[HSE06//r2SCAN+rVV10] monoclinic HfO2 (-111), hydroxylated to 2.3 terminal and 2.3 bridging OH per nm², with 6.1 HF adsorbed per nm², removal of one surface atom as H2O(g), cell area 1.31 nm² (remark: not checked against measurements; a rebuilt layer, which a real surface needn't reach; an upper bound): lowest removal energy found among the sites, with any ligands supplied by the surface = 0.56 eV
[RPBE//r2SCAN+rVV10] H-terminated Si(110) (one H per top Si atom) with 9.6 H per nm² replaced by Cl, removal of one surface atom as SiCl2(g), cell area 1.25 nm² (remark: not checked against measurements; an upper bound): lowest removal energy found among the sites, with any ligands supplied by the surface = 1.18 eV
[r2SCAN+rVV10] S-covered Mo(100) at a coverage of 1.3 S atoms/nm², starting from the clean surface, removal of one surface atom as Mo(g), cell area 0.79 nm² (remark: not checked against measurements; a rebuilt layer, which a real surface needn't reach; an upper bound; r2SCAN+rVV10's magnetism here may be an artefact): lowest removal energy found among the sites, with any ligands supplied by the surface = 6.35 eV
[HSE06//r2SCAN+rVV10] Si0.5Ge0.5(100), with OH on each dimer's Si and H on its Ge, on alternate sides of the row, after replacing 3.3 OH per nm² by F, removal of one surface atom as SiF(g), 1.23 nm² cell (remark: not checked against measurements; an upper bound; one random arrangement of the alloy): lowest removal energy found among the sites, with any ligands supplied by the surface = 5.52 eV
[rev-vdW-DF2//r2SCAN+rVV10] initially bare Al(111), after adsorbing 21.8 H per nm², removal of one surface atom as AlH(g), 0.83 nm² cell (remark: not checked against measurements; a rebuilt layer, which a real surface needn't reach; an upper bound): lowest removal energy found among the sites, with any ligands supplied by the surface = 3.12 eV
[RPBE//r2SCAN+rVV10] fluorinated rutile SnO2(110), with 4.7 terminal F and 4.7 bridging F per nm², after adsorbing 1.6 HF per nm², removal of one surface atom as H2O(g), 1.29 nm² cell (remark: not checked against measurements; an upper bound; sensitive to the slab's thickness): lowest removal energy found among the sites, with any ligands supplied by the surface = 3.79 eV
[r2SCAN+rVV10] initially bare Cu(111), after adsorbing 18.2 Br per nm², removal of one surface atom as CuBr2(g), 0.66 nm² cell (remark: not checked against measurements; a rebuilt layer, which a real surface needn't reach; an upper bound): lowest removal energy found among the sites, with any ligands supplied by the surface = 1.55 eV
[rev-vdW-DF2//r2SCAN+rVV10] NiAl(110) slab, initially bare, with F surface coverage of 4.3 atoms per square nanometre, removal of one surface atom as NiF2(g), cell area 0.92 nm² (remark: not checked against measurements; a rebuilt layer, which a real surface needn't reach; an upper bound): lowest removal energy found among the sites, with any ligands supplied by the surface = 6.05 eV
[RPBE//r2SCAN+rVV10] hydroxyl-covered (111) facet of bixbyite-structured In2O3 carrying 3.4 bridged OH groups per square nanometer, after taking up 4.5 HF per square nanometer, removal of one surface atom as H2O(g), cell area 1.78 nm² (remark: not checked against measurements; a rebuilt layer, which a real surface needn't reach; an upper bound): lowest removal energy found among the sites, with any ligands supplied by the surface = 0.58 eV
[r2SCAN+rVV10] hydroxylated anatase TiO2(001), with 4.7 terminal OH per nm², after adsorbing 1.6 HF per nm², removal of one surface atom as H2O(g), 1.28 nm² cell (remark: not checked against measurements; a rebuilt layer, which a real surface needn't reach; an upper bound): lowest removal energy found among the sites, with any ligands supplied by the surface = 1.11 eV
[HSE06//r2SCAN+rVV10] fluorinated α-Al2O3(0001), with 15.3 bridging F per nm², after replacing 4.4 O per nm² by 2 F each, removal of one surface atom as AlF3(g), 1.37 nm² cell (remark: not checked against measurements; a rebuilt layer, which a real surface needn't reach; an upper bound): lowest removal energy found among the sites, with any ligands supplied by the surface = 2.49 eV
[RPBE//r2SCAN+rVV10] initially bare GaAs(110), after adsorbing 8.9 HF per nm², removal of one surface atom as GaF3(g), 1.35 nm² cell (remark: not checked against measurements; an upper bound): lowest removal energy found among the sites, with any ligands supplied by the surface = 2.61 eV